Computed values

Q: What does r²SCAN+rVV10 give for the reaction AlMe2(OiPr) → C5H12AlO* + H* (by C-H scission; AlMe2(OiPr) = isopropoxodimethylaluminium) on bare Mo(110) (1.12 nm² cell) (remark: other bonds change too)?
A: The C-H distance at the transition state (a bond that the reaction breaks) is 1.46 Å and the lower bound on the transition state's imaginary frequency is 931 cm-1.

Task: estimate the r²SCAN+rVV10 result for the reaction hexyne → C6H9* + H* (by C-H scission; hexyne = 3-hexyne) on bare Ru(0001) (1.01 nm² cell).
Answer: C-H distance at the transition state (a bond that the reaction breaks) 1.59 Å, lower bound on the transition state's imaginary frequency 946 cm-1 and zero-point correction to the transition-state energy (relative to the separated reactants) -0.19 eV

Q: What does r²SCAN+rVV10 give for the reaction Mg(C5H5)2(g) + H* → MgC5H5* + C5H6(g) (exchange with a surface group; the molecule's C atom bonds to the surface group's H atom, and the rest of the molecule stays on the surface) at a surface N adatom on H-covered 2×2 Al0.25Ga0.75N(0001) with adsorbed N adatoms (slab model with a 1.04 nm² lateral cell) (remark: one random arrangement of the alloy; the saddle covers only a later part of the step)?
A: The C-H distance at the transition state (a bond that the reaction forms) is 1.32 Å, the Mg-C distance at the transition state (a bond that the reaction breaks, shortest of 5) is 2.47 Å, the Mg-C distance at the transition state (a bond that the reaction breaks, longest of 5) is 3.55 Å, the N-H distance at the transition state (a bond that the reaction breaks) is 1.53 Å and the lower bound on the transition state's imaginary frequency is 986 cm-1.

Q: What does r²SCAN+rVV10 give for the reaction benzotriazole → C6H4N3* + H* (by C-H scission) on clean Cu(111) (0.88 nm² of surface per supercell)?
A: The C-H distance at the transition state (a bond that the reaction breaks) is 1.56 Å and the lower bound on the transition state's imaginary frequency is 996 cm-1.